We ran r²SCAN on tetragonal WPt5 (P4/mmm, No. 123) and found that its density is 20.88 g/cm³, its mean distance to the nearest neighbour is 2.752 Å, its lattice constant a is 2.765 Å, its lattice constant c is 12.06 Å and its mean distance from the W site to its 12 nearest neighbours is 2.748 Å.